Computed values

## Ru4Cu3Al7 (P4/mmm), Ga substituting for Al (site 3 of 4), 14.3% Ga
GGA-PBEsol results
density of states N(E) averaged over approximately EF ± 0.4 eV: 0.364 states/eV per atom

## trigonal Hf2Mo2C3Si (P3m1, no. 156)
LAK results
density of states N(E) averaged over approximately EF ± 0.4 eV: 0.399 states/eV per atom

## tetragonal BaNiSnGe2 (I4mm, no. 107)
HSE06 hybrid DFT results
density of states N(E) averaged over approximately EF ± 0.4 eV: 0.320 states/eV per atom

## tetragonal LaV2Si2C (P4/mmm, no. 123), Ge at the Si position (Ge_Si), site fraction 1/8
r2SCAN+SOC results
density of states N(E) averaged over approximately EF ± 0.4 eV: 0.615 states/eV per atom